Computed values

| Formula | Symmetry | Method | Result | observed |
|---|---|---|---|---|
| MnCoPdGa | F-43m, #216 | r2SCAN | magnetic moment 1.3 μB/atom | - |
| WPd6In | P4/mmm, #123 | r2SCAN | m(W) 0.47 μ_B | - |
| HgCoF2 | R-3m | r2SCAN+U+rVV10 | log-log slope of magnetic moment versus volume 0.04; bulk modulus B 24.4 GPa | - |
| SrLa3In2 | Pmm2 | r2SCAN | formation enthalpy -0.5 eV/atom | - |
| BaYCoMnO5 | Cm, #8 | r2SCAN+U | formation enthalpy -2.6 eV/atom | - |
| PbAt2 | P63mc | r2SCAN+rVV10 | nearest-neighbour bond length d(Pb–At) 3.31 Å | - |
| Sc12FeIn3 | Cmmm, #65 | r2SCAN | atomic volume 23 Å³ per atom | - |
| LiBa2Cu3O6 | Fmmm, #69 | HSE06 | calculated smallest direct band-gap energy Eg,dir 2.08 eV | - |
| liebenbergite (nickel orthosilicate) | - | r2SCAN+U | ∂Eg/∂p 9.0 meV/GPa; calculated slope of Eg versus the natural logarithm of volume -1.43 eV; calculated V(∂Eg^dir/∂V) -1.38 eV; log-log slope of magnetic moment versus volume 0.05; bulk modulus B 160 GPa | bulk modulus 165 GPa (olivine, single crystal, 298 K, adiabatic) |
| CaLaON | Pmma, #51 | r2SCAN | VB1–VB2 splitting 0.22 eV | - |
| La2Pt3AuSi4 | P-4m2, #115 | r2SCAN | nearest-neighbour bond length d(Pt–Si) 2.45 Å; nearest-neighbour bond length d(Au–Si) 2.55 Å; nearest-neighbour bond length d(La–Si) 3.25 Å | - |
| La2Pd3PtZn4 | P-4m2 | r2SCAN | optical reflectivity R at 450 nm 48 %; optical reflectivity R at 550 nm 57 %; optical reflectivity R at 633 nm 56 %; optical reflectivity R at 650 nm 59 % | - |
| C4H10Co2Cs2O12P4 | P21/c, #14 | r2SCAN+rVV10 | TN 4.2 K; mean-field transition temperature TMF 18 K; TCW -18 K | - |
| VMo5Rh6 | Immm, #71 | r2SCAN | electric field gradient (EFG) Vzz at vanadium nuclei 1.60 ×10²¹ V/m²; quadrupole asymmetry parameter for vanadium 0.09; V quadrupolar coupling constant CQ (absolute value) 2.01 MHz; highest zero-field quadrupole resonance frequency of the V nuclei 0.430 MHz | - |
| LiTbSe2 | R-3m, #166 | r2SCAN | formation enthalpy -2.0 eV/atom | - |
| Ba2Pt4In3Sn | P-4m2 | r2SCAN | ρ 10.3 g/cm^3 | - |